Hf4RhZn [P4/mmm] / PET-MAD-S 1.6 (machine-learned potential) (remark: without LO-TO splitting) / top optical phonon: 164 cm-1
Mg$_{3}$SnSeTe$_{3}$ [Pmm2, orthorhombic] / optB88-vdW / energy of formation: -0.78 eV/atom
GaMg$_{2}$NaO$_{4}$ [I-42m, tetragonal] / rSCAN (remark: doubtful: it includes the strain energy of another functional's geometry) / energy of formation: -2.48 eV/atom
FeReMn$_{2}$B$_{4}$ [Pm, monoclinic] / AM05 / density of states within about 0.4 eV of the Fermi level: 0.611 states/eV per atom / spin polarisation near the Fermi level: -15.47 % / largest spin moment on one atom: 2.174 μB
HgCd$_{5}$S$_{4}$Te$_{2}$ [P1, triclinic] / hybrid DFT (HSE06) / computed band gap: 1.15 eV
GaAgRbF$_{6}$ [C2, monoclinic] / hybrid DFT (HSE06) / computed band gap: 0.00 eV
SrAs$_{2}$Se$_{4}$ [P1, triclinic] / DFT (r2SCAN) / density: 4.411 g/cm³ / mean distance to the nearest neighbour: 2.471 Å / lattice constant a: 5.941 Å / lattice constant b: 6.151 Å / lattice constant c: 6.221 Å / mean distance from Se to its nearest neighbour: 2.389 Å
PbRa$_{2}$BaF$_{8}$ [P4/mmm, tetragonal] / SCAN / mean electron mass: 1.04 m_e